Task: estimate the HSE06 on r2SCAN geometries result for an O atom (bonded to 1 In, 1 Ga and 2 Zn; 2.96 Å from the defect) at interstitial H (charge -1; as H on metal; nearest metals In at 1.8 Å, Ga at 2.2 Å, Zn at 2.6 Å, Zn at 2.7 Å and Ga at 2.9 Å) in amorphous multicomponent oxide with In, Ga and Zn cations in a mole ratio of 5:1:6 (remark: such values missed their lab check; a learned potential made the glass; usually not the lowest form at this charge).
Answer: ¹⁷O quadrupole coupling C_Q (eQV_zz/h) 2.15 MHz

Q: What does LAK on r2SCAN geometries give for an O atom (bonded to 2 Ga and 1 Zn; 2.81 Å from the defect) at an O vacancy with one H 3.1 Å away (charge -1; as H on metal; the missing O was bonded to 3 Ga; the metals nearest to the vacant site are Ga at 1.6 Å, Ga at 2.3 Å, Ga at 2.6 Å, Ga at 3.0 Å and Zn at 3.2 Å) in amorphous multicomponent oxide with In, Ga and Zn cations in a mole ratio of 1:4:1 (remark: such values missed their lab check; a learned potential made the glass; it may ionize in a larger cell; metals trap two of the electrons, and in HSE06 such forms are almost never as stable as charge +1; includes a lasting rearrangement of the glass)?
A: The ¹⁷O quadrupole coupling C_Q (eQV_zz/h) is 5.33 MHz.

Q: What does r2SCAN give for an O atom (bonded to 1 Ga and 3 Zn; to 1 Ga and 2 Zn without the defect; 3.58 Å from the defect) at interstitial H (charge -1; as a hydroxyl; nearest metals Zn at 2.6 Å, Zn at 2.7 Å, In at 3.0 Å, Ga at 3.5 Å and In at 3.8 Å) in low-density a-InGaZnO₄ model with ρ = 4.75 g·cm⁻³ (remark: such values missed their lab check; a learned potential made the glass; the structure isn't a minimum in HSE06; metals trap two of the electrons, and in HSE06 such forms are almost never as stable as charge +1; includes a lasting rearrangement of the glass)?
A: The ¹⁷O quadrupole coupling C_Q (eQV_zz/h) is -3.41 MHz and the quadrupolar asymmetry parameter η_Q is 0.59.

Q: What does r2SCAN give for an O atom (bonded to 2 In and 2 Zn; 3.43 Å from the defect) at interstitial H (charge +1; as a hydroxyl; nearest metals Zn at 2.3 Å, Zn at 2.4 Å, Zn at 2.5 Å, Zn at 2.8 Å and In at 3.3 Å) in amorphous In-Zn oxide (In:Zn = 1:3) (remark: such values missed their lab check; a learned potential made the glass; includes a lasting rearrangement of the glass)?
A: The ¹⁷O quadrupole coupling C_Q (eQV_zz/h) is 1.93 MHz and the quadrupolar asymmetry parameter η_Q is 0.43.

Q: What does r2SCAN give for an O atom (bonded to 3 In at 2.07 to 2.09 Å) in a-InGaO (In:Ga = 1:1) (quenched, defect-free, sample ID 8) (remark: such values missed their lab check; a learned potential made the glass)?
A: The ¹⁷O quadrupole coupling C_Q (eQV_zz/h) is 5.27 MHz and the quadrupolar asymmetry parameter η_Q is 0.34.

Q: What does HSE06 on r2SCAN geometries give for an O atom (bonded to 1 In, 1 Ga and 1 Zn at 1.82 to 2.07 Å) in amorphous multicomponent oxide with In, Ga and Zn cations in a mole ratio of 2:3:1 (quenched, defect-free, sample ID 4) (remark: such values missed their lab check; a learned potential made the glass; the sign means little, as η is near 1)?
A: The ¹⁷O quadrupole coupling C_Q (eQV_zz/h) is -5.70 MHz.

Q: What does LAK on r2SCAN geometries give for an O atom (bonded to 1 In and 3 Zn; 3.30 Å from the defect) at an O vacancy holding two H (charge +2; as one H on metal and a hydroxyl; the missing O was bonded to 2 In and 2 Zn; nearest metals Zn at 1.9 Å, In at 2.2 Å, In at 2.5 Å, Zn at 2.6 Å and Ga at 3.3 Å) in amorphous In-Ga-Zn oxide (In:Ga:Zn = 1:1:2) (remark: such values missed their lab check; a learned potential made the glass)?
A: The ¹⁷O quadrupole coupling C_Q (eQV_zz/h) is 2.88 MHz.

Q: What does r2SCAN give for an O atom (bonded to 2 In and 1 Zn at 1.90 to 2.10 Å) in a-InZnO (In:Zn = 5:1) (quenched, defect-free, sample ID 7) (remark: such values missed their lab check; a learned potential made the glass)?
A: The ¹⁷O quadrupole coupling C_Q (eQV_zz/h) is 5.82 MHz and the quadrupolar asymmetry parameter η_Q is 0.18.

Q: What does HSE06 on r2SCAN geometries give for an O atom (bonded to 2 Ga and 1 Zn; 3.09 Å from the defect) at interstitial H (charge -1; as H on metal; nearest metals Zn at 1.6 Å, Ga at 1.9 Å, Ga at 3.0 Å, Ga at 3.1 Å and Ga at 3.2 Å) in amorphous multicomponent oxide with In, Ga and Zn cations in a mole ratio of 1:2:1 (remark: such values missed their lab check; a learned potential made the glass; usually not the lowest form at this charge; the sign means little, as η is near 1)?
A: The ¹⁷O quadrupole coupling C_Q (eQV_zz/h) is 5.25 MHz.

Task: estimate the HSE06 on r2SCAN geometries result for an O atom (bonded to 2 Ga and 1 Zn; 3.80 Å from the defect) at interstitial H (charge -1; as a hydroxyl; nearest metals Zn at 2.3 Å, Zn at 2.3 Å, Zn at 2.6 Å, Zn at 2.7 Å and In at 2.8 Å) in amorphous multicomponent oxide with In, Ga and Zn cations in a mole ratio of 1:3:6 (remark: such values missed their lab check; a learned potential made the glass; metals trap two of the electrons, and in HSE06 such forms are almost never as stable as charge +1).
Answer: ¹⁷O quadrupole coupling C_Q (eQV_zz/h) 5.38 MHz

Q: What does r2SCAN give for an O atom (bonded to 2 Ga and 2 Zn; 3.88 Å from the defect) at an O vacancy with one H 2.4 Å away (charge -1; as H on metal; the missing O was bonded to 1 Ga and 2 Zn; the metals nearest to the vacant site are Ga at 1.4 Å, Zn at 1.6 Å, Zn at 1.7 Å, Ga at 3.3 Å and Ga at 3.4 Å) in amorphous Ga-Zn oxide (Ga:Zn = 1:1) (remark: such values missed their lab check; a learned potential made the glass; metals trap two of the electrons; the sign means little, as η is near 1)?
A: The ¹⁷O quadrupole coupling C_Q (eQV_zz/h) is -2.54 MHz and the quadrupolar asymmetry parameter η_Q is 0.99.

Q: What does LAK on r2SCAN geometries give for an O atom (bonded to 4 In; 2.79 Å from the defect) at an O vacancy with one H 2.3 Å away (charge -1; as H on metal; the missing O was bonded to 3 In; the metals nearest to the vacant site are In at 1.3 Å, In at 2.0 Å, In at 2.5 Å, In at 3.7 Å and In at 3.8 Å) in a-InGaO (In:Ga = 3:1) (remark: such values missed their lab check; a learned potential made the glass; the structure isn't a minimum in HSE06; it may ionize in a larger cell; metals trap two of the electrons, and in HSE06 such forms are almost never as stable as charge +1)?
A: The ¹⁷O quadrupole coupling C_Q (eQV_zz/h) is -3.17 MHz.